Cu2RhCo4Ni [P4/mmm] was studied in GGA-PBEsol, where its isotropic aggregate V_P equals 5.865 km/s, its polycrystalline transverse sound velocity equals 3.017 km/s and its θ_D from elastic constants equals 450.3 K.
Within GGA-PBEsol, FeV2S4 [C2/m] is found to have an isotropic aggregate V_P of 6.985 km/s, a polycrystalline transverse sound velocity of 4.223 km/s and a θ_D from elastic constants of 581.8 K.